Simulation summary

BN (space group F-43m), N-site vacancy complexed with a H interstitial, charge +1, spin 1/2, about C3v symmetry, nucleus: B with 4 N at 1.55 to 1.59 Å, 4.3 Å from the atom with the most spin, mean of 3 alike by HSE → quadrupole coupling eQVzz/h of ¹¹B 0.48 MHz, field-gradient asymmetry η 0.33, net spin on the atom (in its Voronoi cell) 0.008 electrons, net s spin on the atom (in its PAW sphere) 0.001 electrons, net p spin on the atom (in its PAW sphere) 0.004 electrons
wurtzite AlN (space group P6_3mc), substitutional B impurity at the Al site complexed with a N-site vacancy, charge +2, spin 1/2, about Cs symmetry, nucleus: B with 3 N at 1.52 to 1.53 Å, part of the defect, 3.68 Å from the atom with the most spin by HSE → quadrupole coupling eQVzz/h of ¹¹B 3.68 MHz, field-gradient asymmetry η 0.00, net spin on the atom (in its Voronoi cell) 0.039 electrons